Simulation summary

## a-SiO$_2$ slab with 4.1 surface OH per nm², reaction O-H* + Ru(C6H6)(chd) → O-Ru(C6H6)(chd·H)* (Ru(C6H6)(chd) = (benzene)(1,3-cyclohexadiene)ruthenium) at a full inhibitor layer of (dimethylamino)trimethylsilane (bound by SiMe3(NMe2) + H* → SiC3H9* + C2H7N; 2.8 per nm²), less one molecule per cell,, supercell area of 1.45 nm²
rev-vdW-DF2//r2SCAN+rVV10 results
remark: not checked against measurements; an unconfirmed saddle; one patch of a glass that a learned potential made; the slab has a lower form
ΔE$_{TS}$ (vs. separated reactants): 0.89 eV
E$_a$ from the adsorbed state: 1.48 eV
E$_{TS}$(inhibited) − E$_{TS}$(uninhibited), each at its best site: 1.12 eV

## clean W(110) surface, reaction HfCp2Me2 → Hf(C5H5)2Me* + Me* (HfCp2Me2 = bis(cyclopentadienyl)dimethylhafnium), supercell area of 1.13 nm²
optB88-vdW//r2SCAN+rVV10 results
remark: r2SCAN+rVV10 missed its lab check on barriers
ΔE$_{TS}$ (vs. separated reactants): -1.56 eV

## a-ZrSiO$_4$, reaction Zr-O + H2O → Zr-OH + H-O of one molecule with one Zr-O bond, at a representative 1.99 Å Zr–O bond, with the attacked Zr coordinated by 8 O, and the leaving O by 1 Si and 1 Zr at 160° to that bond
r2SCAN on r2SCAN+rVV10 geometries results
remark: barely checked against measurements; a learned potential made the glass; other bonds change too; probably about 0.2 eV too low, to judge by coupled cluster on molecules; the search is unsure in glasses with a metal; the attacked bond doesn't fully break; a higher saddle may lie on the way
E$_{TS}$ (vs. free gas + empty glass): 1.77 eV

## clean Mo(110) surface, reaction Ru(tmm)(CO)3 → Ru(tmm)(CO)3* (between the inhibitors; Ru(tmm)(CO)3 = tricarbonyl(trimethylenemethane)ruthenium) at a full inhibitor layer of bis(dimethylamino)dimethylsilane (bound by SiMe2(NMe2)2 → SiC6H17N2* + ½ H2; 2.0 per nm²), supercell area of 1.54 nm²
optB88-vdW//r2SCAN+rVV10 results
remark: not checked against measurements; the inhibitors move aside, over an unknown barrier; the top may be a constrained point on the way into the layer
ΔE$_{TS}$ (vs. separated reactants): -0.35 eV
E$_a$ from the adsorbed state: 0.24 eV

## a-HfO$_2$ slab with 6.7 surface OH per nm², reaction O-H* + Ru(EtCp)2 → O-Ru(EtCp)* + EtCpH (Ru(EtCp)2 = bis(ethylcyclopentadienyl)ruthenium) at a full inhibitor layer of 3-hexyne (bound by hexyne + H* → C6H11*; 2.5 per nm²), less one molecule per cell,, supercell area of 1.19 nm²
ωB97M-V//r2SCAN+rVV10 results
remark: not checked against measurements; from a constrained structure, not a true saddle; one patch of a glass that a learned potential made
ΔE$_{TS}$ (vs. separated reactants): 1.43 eV
E$_{TS}$(inhibited) − E$_{TS}$(uninhibited), each at its best site: 0.52 eV

## a-Al$_2$O$_3$, reaction Al-O + HF → Al-F + H-O of one molecule with one Al-O bond, one bond chosen for a low-lying TS, d(Al–O) = 1.88 Å, ∠Al–O–Al = 94° and 131° from this bond, 5 O on the attacked Al, 3 Al on the leaving O
r2SCAN on r2SCAN+rVV10 geometries results
remark: barely checked against measurements; a learned potential made the glass; probably about 0.2 eV too low, to judge by coupled cluster on molecules; the search is unsure in glasses with a metal
E$_{TS}$ (vs. free gas + empty glass): -0.38 eV

## clean Ru(0001) surface, reaction MoCl5 → MoCl4* + Cl* at a full inhibitor layer of butanal (bound by butanal → C4H7O* + ½ H2; 3.8 per nm²), supercell area of 1.57 nm²
optB88-vdW//r2SCAN+rVV10 results
remark: not checked against measurements; a higher saddle may lie on the way; from a constrained structure, not a true saddle; the inhibitors move aside, over an unknown barrier; the top may be a constrained point on the way into the layer
ΔE$_{TS}$ (vs. separated reactants): -1.25 eV
E$_{TS}$(inhibited) − E$_{TS}$(uninhibited), each at its best site: 3.71 eV

## hydrogenated amorphous silicon-carbon alloy (a-SiC:H) with 42 at.% H (model composition Si$_{40}$C$_{44}$H$_{60}$), reaction Si-CH3 + HF → Si-F + CH4 of one molecule with one Si-CH3 bond, at one representative 1.88 Å Si–C bond, attacked Si coordinated by 1 H and 3 C, leaving C by 3 H and 1 Si at 109°, 111° and 115° to that bond
r2SCAN on r2SCAN+rVV10 geometries results
remark: barely checked against measurements; the glass is a bond-switching model; probably about 0.2 eV too low, to judge by coupled cluster on molecules
E$_{TS}$ (vs. free gas + empty glass): 1.63 eV
E$_{act}$ with respect to the molecule's most favorable state next to the bond: 1.35 eV

## porous low-k organosilicate glass (SiCOH) with two methyl groups per three Si atoms (simulated as Si$_{27}$C$_{18}$O$_{45}$H$_{54}$), reaction Si-O + HF → Si-F + H-O of one molecule with one Si-O bond, attack at the Si of one SiO3C1 unit, 1.64 Å bond picked for low saddle-point energy, leaving O shared by 2 Si with a bridging angle of 128°
rev-vdW-DF2 on r2SCAN+rVV10 geometries results
remark: barely checked against measurements; the glass is a bond-switching model; probably about 0.2 eV too low, to judge by coupled cluster on molecules
E$_{TS}$ (vs. free gas + empty glass): 0.66 eV
E$_{act}$ with respect to the molecule's most favorable state next to the bond: 0.92 eV

## Mo native oxide, modeled as a-MoO$_3$ with 4.1 OH/nm², reaction O-H* + MoCl5 → O-MoCl4* + HCl at a full inhibitor layer of ethanol (bound by EtOH + OH* → C2H5O* + H2O; 3.4 per nm²), supercell area of 1.46 nm²
optB88-vdW//r2SCAN+rVV10 results
remark: not checked against measurements; from a constrained structure, not a true saddle; one patch of a glass that a learned potential made; the products lie above the transition state
ΔE$_{TS}$ (vs. separated reactants): -0.66 eV
E$_{TS}$(inhibited) − E$_{TS}$(uninhibited), each at its best site: -0.22 eV

## amorphous InGaZnO4 with 6.9 OH per nm², reaction O-H* + Ru(EtCp)2 → O-Ru(EtCp)* + EtCpH (Ru(EtCp)2 = bis(ethylcyclopentadienyl)ruthenium), 1.16 nm² cell
rev-vdW-DF2//r2SCAN+rVV10 results
remark: r2SCAN+rVV10 missed its lab check on barriers; one patch of a glass that a learned potential made; the slab has a lower form
ΔE$_{TS}$ (vs. separated reactants): 0.71 eV

## amorphous SiBCN network in which 8% of the atoms are hydrogen (simulation cell Si$_{28}$B$_{24}$N$_{54}$C$_8$H$_{10}$), reaction B-N + H2 → B-H + H-N of one molecule with one B-N bond, single site picked for low TS energy, d(B–N) = 1.55 Å, attacked B coordination 3 N, leaving N coordination 2 B + 1 Si, angles to the bond at that N = 105°, 118°
r2SCAN on r2SCAN+rVV10 geometries results
remark: barely checked against measurements; the glass is a bond-switching model; this glass's gap and easiest reactions may be those of defects; probably about 0.2 eV too low, to judge by coupled cluster on molecules
E$_{TS}$ (vs. free gas + empty glass): 0.75 eV
E$_{act}$ with respect to the molecule's most favorable state next to the bond: 0.81 eV

## amorphous Si3N4 with 4.3 NH2 and 4.3 NH per nm², reaction N-H* + HfCp(NMe2)3 → N-Hf(C5H5)(NMe2)2* + HNMe2 (HfCp(NMe2)3 = (cyclopentadienyl)tris(dimethylamido)hafnium) at a full inhibitor layer of trichloro(propyl)silane (bound by Si(nPr)Cl3 + H* → SiC3H7Cl2* + HCl; 2.6 per nm²), 1.16 nm² cell
HSE06-D3(BJ)//r2SCAN+rVV10 results
remark: not checked against measurements; from a constrained structure, not a true saddle; its edge-sharing tetrahedra may be unusually reactive; one patch of a glass that a learned potential made; the slab has a lower form
ΔE$_{TS}$ (vs. separated reactants): 2.71 eV
E$_a$ from the adsorbed state: 3.53 eV
E$_{TS}$(inhibited) − E$_{TS}$(uninhibited), each at its best site: 3.30 eV

## Ge(111), with one Cl on each top Ge atom, etch step (*Ge)3GeCl + Cl(g) → (*Ge)2GeCl2 + *Ge• (Cl• breaking the Ge-Ge back bond), 1.25 nm² cell
r2SCAN+rVV10 results
remark: this method missed its lab check on barriers; a barrierless path may exist; a lower path may exist; its electronic state is in doubt; semilocal DFT tends to lower or remove radicals' barriers; the saddle may be that of another motion; without the halogen atom's spin-orbit coupling
apparent activation barrier relative to the separated reactants: 0.05 eV

## bare Cu(111), reaction [C4H10O3P]* + Ru(dmbd)(CO)3 → [C4H10O3P]Ru(dmbd)(CO)2* + CO (Ru(dmbd)(CO)3 = tricarbonyl(2,3-dimethylbutadiene)ruthenium) at a full inhibitor layer of butylphosphonic acid (bound by BuPO3H2 → PC4H10O3* + ½ H2; 5.4 per nm²), 1.48 nm² cell
rev-vdW-DF2//r2SCAN+rVV10 results
remark: not checked against measurements; from a constrained structure, not a true saddle
ΔE$_{TS}$ (vs. separated reactants): 5.43 eV
E$_a$ from the adsorbed state: 5.82 eV

## clean Si(001)-2×1 with rebonded SB steps, reaction SiH3CH3(g) → SiH2CH3* + H* (dissociative adsorption) at the two atoms of the upper terrace's last dimer (bare Si and bare Si), 4.73 nm² cell
rev-vdW-DF2//r2SCAN+rVV10 results
remark: r2SCAN+rVV10 missed its lab check on barriers; the steps were kept buckled, though a level form with spins is lower in some methods
relative energy of the transition state (zero = separated reactants): -0.10 eV
reverse barrier: 1.88 eV

## amorphous Ta2O5 with 4.7 OH per nm², reaction O-H* + HfCl4 → O-HfCl3* + HCl at a full inhibitor layer of acetic acid (bound by AcOH + OH* → C2H3O2* + H2O; 3.9 per nm²), less one molecule per cell,, 1.27 nm² cell
optB88-vdW//r2SCAN+rVV10 results
remark: not checked against measurements; one patch of a glass that a learned potential made; the slab has a lower form
ΔE$_{TS}$ (vs. separated reactants): -1.58 eV
E$_a$ from the adsorbed state: 0.41 eV
E$_{TS}$(inhibited) − E$_{TS}$(uninhibited), each at its best site: -0.25 eV

## TiN(111), with a full layer of O in the places of the next N, and H on one O in three, reaction O-H* + HfCl4 → O-HfCl3* + HCl at a full inhibitor layer of trimethoxy(propyl)silane (bound by Si(nPr)(OMe)3 + H* → SiC5H13O2* + CH4O; 1.8 per nm²), 1.62 nm² cell
r2SCAN+rVV10 results
remark: not checked against measurements; an unconfirmed saddle
ΔE$_{TS}$ (vs. separated reactants): 0.04 eV
E$_a$ from the adsorbed state: 0.66 eV
E$_{TS}$(inhibited) − E$_{TS}$(uninhibited), each at its best site: 1.13 eV

## a-Si$_4$O$_5$N$_2$, reaction Si-O + NH3 → Si-NH2 + H-O of one molecule with one Si-O bond, minimum over the sampled bonds of this type
rev-vdW-DF2 on r2SCAN+rVV10 geometries results
remark: barely checked against measurements; a learned potential made the glass; probably about 0.2 eV too low, to judge by coupled cluster on molecules
E$_{TS}$ (vs. free gas + empty glass): 0.43 eV

## wurtzite-structure (B4) CoO(0001) with 5.7 bridging OH per nm², standing in for the native oxide of cobalt, reaction Ru(EtCp)2 → C14H17Ru* + H* (by C-H scission; Ru(EtCp)2 = bis(ethylcyclopentadienyl)ruthenium) at a full inhibitor layer of acetic acid (bound by AcOH + OH* → C2H3O2* + H2O; 5.7 per nm²), supercell area of 1.40 nm²
optB88-vdW//r2SCAN+rVV10 results
remark: not checked against measurements; a higher saddle may lie on the way; this method nearly closes the oxide's gap
ΔE$_{TS}$ (vs. separated reactants): 1.83 eV
E$_a$ from the adsorbed state: 2.66 eV
E$_{TS}$(inhibited) − E$_{TS}$(uninhibited), each at its best site: 1.86 eV

## hydroxylated monoclinic ZrO2(-111), with 4.5 bridging OH per nm², reaction [C5H7O2]* + Ru(EtCp)2 → EtCp* + [C5H7O2]Ru(EtCp)* (Ru(EtCp)2 = bis(ethylcyclopentadienyl)ruthenium) at a full inhibitor layer of acetylacetone (enol) (bound by Hacac + OH* → C5H7O2* + H2O; 3.0 per nm²), 1.33 nm² cell
HSE06-D3(BJ)//r2SCAN+rVV10 results
remark: not checked against measurements; from a constrained structure, not a true saddle
ΔE$_{TS}$ (vs. separated reactants): 5.60 eV
E$_a$ from the adsorbed state: 6.31 eV

## amorphous RuO$_2$ film on Ru(0001) bearing 3.8 OH/nm² (model of the native oxide on Ru), reaction O-H* + Hf(NMe2)4 → O-Hf(NMe2)3* + HNMe2 (Hf(NMe2)4 = tetrakis(dimethylamido)hafnium) at a full inhibitor layer of acetic acid (bound by AcOH + OH* → C2H3O2* + H2O; 3.8 per nm²), less one molecule per cell,, supercell area of 1.57 nm²
r2SCAN+rVV10 results
remark: not checked against measurements; from a constrained structure, not a true saddle; one patch of a glass that a learned potential made; other bonds change too; the reference layer relaxed to a lower form
ΔE$_{TS}$ (vs. separated reactants): -2.50 eV
E$_{TS}$(inhibited) − E$_{TS}$(uninhibited), each at its best site: 0.83 eV

## a-SiO$_2$ with OH:Si = 1:6 (Si$_{36}$O$_{75}$H$_6$ cell), reaction Si-OH + NH3 → Si-NH2 + H2O of one molecule with one Si-OH bond, r(Si–O) = 1.61 Å, θ(Si–O–H) = 125°, one bond selected for low E$_{TS}$, attacked Si CN = 4 (O), leaving O CN = 1 (H) + 1 (Si)
r2SCAN+rVV10 results
remark: barely checked against measurements; the glass is a bond-switching model; probably about 0.2 eV too low, to judge by coupled cluster on molecules
E$_{TS}$ (vs. free gas + empty glass): 0.90 eV